Calculated properties

At the DFT (r2SCAN) level, Fe interstitial migration in cubic Ni3Si in Pm-3m, #221 (remark: not checked against measurements) shows an in-plane migration barrier, (001) plane of 0.62 eV, a migration barrier in all three dimensions of 1.24 eV, a solution energy at the highest saddle point, relative to bulk Fe of 4.75 eV, an E_int − E_min, with E_int for the true interstitial and E_min for the lowest-energy form, on a host site of 0.41 eV and a migration barrier for purely interstitial diffusion, without occupying a host lattice site of 0.91 eV.